With rev-vdW-DF2, we obtain for NH3* on Al-terminated Al3Ta(110) a nearest surface Al distance from adsorbate N of 2.10 Å and an adsorbate N–H bond length of 1.03 Å.